MnAl in Pm-3m, Mg substituting for Mn, 1 in 16; PBEsol; substitutional energy: 1.1 eV